Calculated properties

Task: estimate the r2SCAN result for Ca1 Ir1 Sn2 (space group No. 63).
Answer: electron–phonon coupling constant λ 0.31, Σλ_ν/λ for the three lowest phonon branches (ν = 1–3) 23 %, superconducting transition temperature 0.00 K, Tc^aniso 0.00 K, phonon-enhanced Sommerfeld coefficient 4.2 mJ/(K² mol of formula units) and total density of states at EF (spin up + spin down) 0.34 per eV per atom

As measured, CaHg (Pm-3m) has a superconducting temperature of 1.6 K (B2 (CsCl type)).
Q: What does PBEsol + SOC give for CsCl-type CaHg (space group No. 221)?
A: The electron–phonon coupling constant λ is 0.40, the Σλ_ν/λ for the three lowest phonon branches (ν = 1–3) is 77 %, the superconducting transition temperature is 0.14 K, the Tc^aniso is 0.20 K, the Tc (McMillan) is 0.16 K and the superconducting transition temperature from the Allen–Dynes formula is 0.16 K.

Task: estimate the r2SCAN result for C1 N1 Zr2 (space group No. 123).
Answer: electron–phonon coupling constant λ 0.49, Σλ_ν/λ for the three lowest phonon branches (ν = 1–3) 28 %, superconducting transition temperature 2.3 K, Tc^aniso 2.5 K, Tc (McMillan) 2.8 K and superconducting transition temperature from the Allen–Dynes formula 2.8 K

Task: estimate the PBEsol + SOC result for Au1 In1 Nb4 (space group No. 65).
Answer: electron–phonon coupling constant λ 0.44, Σλ_ν/λ for the three lowest phonon branches (ν = 1–3) 14 %, superconducting transition temperature 0.64 K, Tc^aniso 0.75 K, Tc (McMillan) 0.74 K and superconducting transition temperature from the Allen–Dynes formula 0.75 K

Task: estimate the PBEsol + SOC result for Al3 Ge2 Pt1 Sc3 (space group No. 189).
Answer: electron–phonon coupling constant λ 0.48, Σλ_ν/λ for the three lowest phonon branches (ν = 1–3) 23 %, superconducting transition temperature 1.2 K, Tc^aniso 1.8 K, Tc (McMillan) 1.4 K and superconducting transition temperature from the Allen–Dynes formula 1.4 K

Task: estimate the r2SCAN result for C1 Ge1 V2 (space group No. 194).
Answer: electron–phonon coupling constant λ 0.49, Σλ_ν/λ for the three lowest phonon branches (ν = 1–3) 16 %, superconducting transition temperature 2.0 K, Tc^aniso 3.1 K, Tc (McMillan) 2.4 K and superconducting transition temperature from the Allen–Dynes formula 2.4 K

Q: What does PBEsol + SOC give for A15 Zr3Hg?
A: The electron–phonon coupling constant λ is 0.29, the Σλ_ν/λ for the three lowest phonon branches (ν = 1–3) is 12 %, the superconducting transition temperature is 0.00 K, the Tc^aniso is 0.00 K, the phonon-enhanced Sommerfeld coefficient is 8.2 mJ/(K² mol of formula units) and the total density of states at EF (spin up + spin down) is 0.67 per eV per atom.

Task: estimate the r2SCAN result for V2AlC MAX phase (space group P63/mmc).
Answer: electron–phonon coupling constant λ 0.35, Σλ_ν/λ for the three lowest phonon branches (ν = 1–3) 18 %, superconducting transition temperature 0.20 K, Tc^aniso 0.21 K, Tc (McMillan) 0.23 K and superconducting transition temperature from the Allen–Dynes formula 0.24 K

Task: estimate the PBEsol result for TbMgCo4 (space group F-43m).
Answer: electron-phonon mass enhancement parameter λ of minority-spin carriers 1.17 and λtr (minority spin) 1.21

Q: What does r2SCAN give for YB (space group Cmcm)?
A: The electron–phonon coupling constant λ is 0.43, the Σλ_ν/λ for the three lowest phonon branches (ν = 1–3) is 33 %, the superconducting transition temperature is 0.77 K, the Tc^aniso is 1.2 K, the Tc (McMillan) is 0.96 K and the superconducting transition temperature from the Allen–Dynes formula is 0.97 K.

Task: estimate the r2SCAN result for S5 Sc6 (space group No. 12).
Answer: electron–phonon coupling constant λ 0.36, Σλ_ν/λ for the three lowest phonon branches (ν = 1–3) 16 %, superconducting transition temperature 0.15 K, Tc^aniso 0.21 K, Tc (McMillan) 0.17 K and superconducting transition temperature from the Allen–Dynes formula 0.17 K

Q: What does PBEsol + SOC give for Ca2 Ge3 Pt1 (space group No. 191)?
A: The electron–phonon coupling constant λ is 0.30, the Σλ_ν/λ for the three lowest phonon branches (ν = 1–3) is 19 %, the superconducting transition temperature is 0.00 K, the Tc^aniso is 0.00 K, the phonon-enhanced Sommerfeld coefficient is 4.3 mJ/(K² mol of formula units) and the total density of states at EF (spin up + spin down) is 0.23 per eV per atom.

Task: estimate the r2SCAN result for As1 Bi1 Hf4 P2 (space group No. 187).
Answer: electron–phonon coupling constant λ 0.19, Σλ_ν/λ for the three lowest phonon branches (ν = 1–3) 17 %, superconducting transition temperature 0.00 K, Tc^aniso 0.00 K, phonon-enhanced Sommerfeld coefficient 5.0 mJ/(K² mol of formula units) and total density of states at EF (spin up + spin down) 0.22 per eV per atom

Q: What does r2SCAN give for Ge1 Ti1 (space group No. 62)?
A: The electron–phonon coupling constant λ is 0.11, the Σλ_ν/λ for the three lowest phonon branches (ν = 1–3) is 15 %, the superconducting transition temperature is 0.00 K, the Tc^aniso is 0.00 K, the phonon-enhanced Sommerfeld coefficient is 0.96 mJ/(K² mol of formula units) and the total density of states at EF (spin up + spin down) is 0.18 per eV per atom.

Q: What does r2SCAN give for Cu1 Nb1 Si2 (space group No. 129)?
A: The electron–phonon coupling constant λ is 0.13, the Σλ_ν/λ for the three lowest phonon branches (ν = 1–3) is 13 %, the superconducting transition temperature is 0.00 K, the Tc^aniso is 0.00 K, the phonon-enhanced Sommerfeld coefficient is 1.8 mJ/(K² mol of formula units) and the total density of states at EF (spin up + spin down) is 0.17 per eV per atom.

Q: What does r2SCAN give for Er4 Sb3 (space group No. 220)?
A: The electron–phonon coupling constant λ is 0.56, the Σλ_ν/λ for the three lowest phonon branches (ν = 1–3) is 16 %, the superconducting transition temperature neglecting 4f magnetic moments is 1.2 K, the superconducting critical temperature Tc in anisotropic theory with 4f magnetism ignored is 1.3 K, the superconducting transition temperature from the McMillan equation without 4f moments is 1.3 K and the Allen–Dynes Tc neglecting 4f magnetic moments is 1.4 K.

Task: estimate the r2SCAN result for Ir1 Sb1 (space group No. 194).
Answer: electron–phonon coupling constant λ 0.89, Σλ_ν/λ for the three lowest phonon branches (ν = 1–3) 66 %, superconducting transition temperature 4.2 K, Tc^aniso 4.6 K, Tc (McMillan) 4.4 K and superconducting transition temperature from the Allen–Dynes formula 4.6 K

Q: What does PBEsol + SOC give for As1 Sc4 Te3 (space group No. 65)?
A: The electron–phonon coupling constant λ is 0.31, the Σλ_ν/λ for the three lowest phonon branches (ν = 1–3) is 19 %, the superconducting transition temperature is 0.00 K, the Tc^aniso is 0.00 K, the phonon-enhanced Sommerfeld coefficient is 13 mJ/(K² mol of formula units) and the total density of states at EF (spin up + spin down) is 0.55 per eV per atom.

Q: What does r2SCAN give for B2 nickel monosilicide (space group No. 221)?
A: The electron–phonon coupling constant λ is 0.48, the Σλ_ν/λ for the three lowest phonon branches (ν = 1–3) is 86 %, the superconducting transition temperature is 0.72 K, the Tc^aniso is 0.95 K, the Tc (McMillan) is 0.87 K and the superconducting transition temperature from the Allen–Dynes formula is 0.89 K.

Q: What does PBEsol + SOC give for Ta1 V4 W1 (space group No. 216)?
A: The electron–phonon coupling constant λ is 0.14, the Σλ_ν/λ for the three lowest phonon branches (ν = 1–3) is 14 %, the superconducting transition temperature is 0.00 K, the Tc^aniso is 0.00 K, the phonon-enhanced Sommerfeld coefficient is 4.5 mJ/(K² mol of formula units) and the total density of states at EF (spin up + spin down) is 0.27 per eV per atom.

Experimentally, Pd1.5Te2 (alloy) has a superconducting temperature of 2.21 K.
Q: What does r2SCAN give for Pd3 Te4 (space group No. 227)?
A: The electron–phonon coupling constant λ is 0.45, the Σλ_ν/λ for the three lowest phonon branches (ν = 1–3) is 19 %, the superconducting transition temperature is 0.39 K, the Tc^aniso is 0.43 K, the Tc (McMillan) is 0.47 K and the superconducting transition temperature from the Allen–Dynes formula is 0.47 K.

Task: estimate the r2SCAN result for Y5Ge4 (space group Cmce).
Answer: electron–phonon coupling constant λ 0.52, Σλ_ν/λ for the three lowest phonon branches (ν = 1–3) 22 %, superconducting transition temperature 1.0 K, Tc^aniso 1.3 K, Tc (McMillan) 1.2 K and superconducting transition temperature from the Allen–Dynes formula 1.2 K

Task: estimate the r2SCAN result for Li4Pr3Ge4 (space group Immm).
Answer: electron–phonon coupling constant λ 0.27, Σλ_ν/λ for the three lowest phonon branches (ν = 1–3) 11 %, superconducting transition temperature neglecting 4f magnetic moments 0.00 K, superconducting critical temperature Tc in anisotropic theory with 4f magnetism ignored 0.00 K, phonon-enhanced Sommerfeld coefficient 7.7 mJ/(K² mol of formula units) and total density of states at EF (spin up + spin down) 0.23 per eV per atom

Task: estimate the r2SCAN result for C11b TaNi2.
Answer: electron–phonon coupling constant λ 0.31, Σλ_ν/λ for the three lowest phonon branches (ν = 1–3) 49 %, superconducting transition temperature 0.00 K, Tc^aniso 0.00 K, phonon-enhanced Sommerfeld coefficient 3.6 mJ/(K² mol of formula units) and total density of states at EF (spin up + spin down) 0.39 per eV per atom